Simulation summary

Task: estimate the DFT-HSE06 result for the neutral point defect Vac_O in olivine-type BeAl2O4 (O-rich regime).
Answer: energy of formation 7.2 eV

Q: What does r2SCAN+U give for the neutral point defect Vac_O in K2Ni2Ti2O7 (P-31m, #162) (O-rich regime)?
A: The energy of formation is 6.0 eV.

Q: What does DFT-r2SCAN give for the neutral point defect Vac_Nb in CaYFeNbO6 (P21, #4) (Nb-rich regime)?
A: The energy of formation is 4.0 eV.

Task: estimate the DFT-r2SCAN result for the neutral point defect Vac_Se in BaPdSe (P213, #198) (Se-rich regime).
Answer: energy of formation 2.9 eV

Task: estimate the r2SCAN+rVV10 result for the neutral point defect Vac_In in LiAgIn2Se4 (P2/m, #10) (In-rich regime).
Answer: energy of formation 2.6 eV

Q: What does r2SCAN+rVV10 give for a neutral Ag vacancy in Cs6Ag3Ta2SbTe12 (Fddd) (Ag-rich)?
A: The energy of formation is 1.1 eV.

Q: What does DFT-r2SCAN give for a neutral Te vacancy in Ca16Si3BiSbTe7 (P1) (Te-rich)?
A: The energy of formation is 4.2 eV.

Q: What does DFT-r2SCAN give for the neutral point defect Vac_Zn in MgZnSeS (P3m1, #156) (Zn-rich regime)?
A: The energy of formation is 4.2 eV.